Computed values

Task: estimate the r²SCAN molecular dynamics result for the recoil ejection of AlF2 from the surface of reconstructed amorphous Al₂O₃ with OH, plus 1.8 HF per nm² (single trajectory, 18.77 eV kick to the whole AlF₂ group along the outward normal (2 Al-O surface bonds, Al 1.68 Å below the topmost atom), 1.11 nm² cell at 0 K, fragment taken as the kicked atoms with the ligands they carried, less any lost on the way) (remark: may be off, as the trajectory didn't conserve energy well; a learned potential made the glass).
Answer: restoring force on the departing fragment at 7.25 fs 4.06 eV/Å, restoring force on the departing fragment at 14.61 fs 4.77 eV/Å, restoring force on the departing fragment at 22.21 fs 4.59 eV/Å, restoring force on the departing fragment at 30.25 fs 4.20 eV/Å, restoring force on the departing fragment at 40.46 fs 3.76 eV/Å and restoring force on the departing fragment at 50.96 fs 3.47 eV/Å

Task: estimate the optB86b-vdW on r²SCAN geometries result for vacancy-mediated Ru diffusion in ScAl (space group Pm3̄m, no. 221) (Ru_Sc + V_Sc start, lowest-energy pair with Ru on the Al site, rich limits from the elemental phases or spontaneous vacancy formation, competing phases ignored) (remark: the same calculation in r2SCAN missed its lab check; the whole cell distorts, so it may depend on the cell's size; may not be converged with the cell's size; an upper bound; diffusion in real samples may be far faster).
Answer: Sc-rich activation energy for diffusion via equilibrium vacancies 2.37 eV and Al-rich activation energy for diffusion via equilibrium vacancies 1.41 eV

Q: What does HSE06 on r²SCAN geometries give for a vacant N site at the perfect screw dislocation of basal type in aluminum nitride (space group P6₃mc, no. 186) (Burgers vector 1/3⟨11-20⟩, line along ⟨11-20⟩, core structure: shuffle set, in the middle of a six-membered ring, one defect per 12.4 Å of line) (remark: not checked against measurements)?
A: The (+3/+2) transition level above the bulk valence band maximum for the defect in bulk material is 0.89 eV, the (+2/+1) transition level above the bulk valence band maximum for the defect in bulk material is 0.97 eV, the (+1/0) transition level above the bulk valence band maximum for the defect in bulk material is 4.24 eV, the (0/-1) transition level above the bulk valence band maximum for the defect in bulk material is 4.75 eV and the (-1/-2) transition level above the bulk valence band maximum for the defect in bulk material is 5.41 eV.

Task: estimate the r²SCAN+rVV10 result for Ca+Si co-substituted Al₀.₆₇Sc₀.₃₃N in the zinc blende structure (cation site fractions: Ca 2.08%, Si 2.08%) (zero stress, one Al₃₀Sc₁₆SiCaN₄₈ special quasirandom structure (SQS)) (remark: not checked against measurements).
Answer: cell parameter a 4.543 Å

Task: estimate the r²SCAN with semicore states result for an O atom (bonded to 3 Ga at 1.85 to 1.97 Å) in amorphous Ga-Zn oxide (Ga:Zn = 5:1) (defect-free, quenched sample 4) (remark: such values missed their lab check; a learned potential made the glass).
Answer: ¹⁷O quadrupole coupling C_Q (eQV_zz/h) 3.46 MHz

Q: What does r²SCAN on HSE06 geometries give for a Rh substitutional on Hf in baddeleyite-type hafnium oxide (charge +1, spin 1, about C1 symmetry, nucleus: O with 1 Rh at 2.14 Å and 3 Hf at 2.17 to 2.37 Å, 2.14 Å from the atom with the most spin) (remark: in a test radical the isotropic part was over 25% off the all-electron value)?
A: The isotropic part of the ¹⁷O hyperfine tensor is -3.74 MHz and the axial component of the ¹⁷O hyperfine tensor, (A∥ − A_iso)/2 is -3.68 MHz.

Task: estimate the DFT-HSE06 result for a Rh substitutional on Ti in PZT 50/50 (space group R3m, no. 160) (remark: less sure for a partly filled d or f shell; the host's gap is unsure).
Answer: (1+/0) defect level above the top of the valence band 0.70 eV, donor ionization energy (1+/0) 3.22 eV, acceptor ionization energy (0/1-) 0.98 eV and (0/1-) defect level below the bottom of the conduction band 2.93 eV

Task: estimate the RPBE result for Cl diffusion along the coincidence interface of Mo(110) with Ti(0001) (CSL-type match of 15:14 surface cells, in-plane rotation 0.4°, Ti strain 1.4% and -0.6%) (remark: the same calculation in r2SCAN missed its lab check; an idealized interface; metastable, as the host can rebuild around the defect; the defect probably lies lower away from the interface; not relaxed in its magnetic state; the interface's composition is only metastable; a lower structure of the clean boundary exists).
Answer: Em(Cl_i) along [11̄2], interstitial or interstitialcy 1.50 eV